r2SCAN+rVV10 predicts that one CH4 molecule on free-standing monolayer h-BN with a ten-atom hole (two fused rings) whose 8 rim atoms each carry one H (the relaxed defect's two sides differ, and one is called the upper, in its physisorption well on the upper side) has a height of its centre of mass above the sheet's mid-plane of 2.02 Å, a lateral center-of-mass offset from the defect center of 0.15 Å, a QTAIM charge of the molecule of 0.00 e, a nearest C–H distance (C in the molecule, H in the sheet) of 2.86 Å, a shortest distance from the molecule's H to the sheet's H of 2.41 Å and a longest C-H bond length in the molecule of 1.092 Å.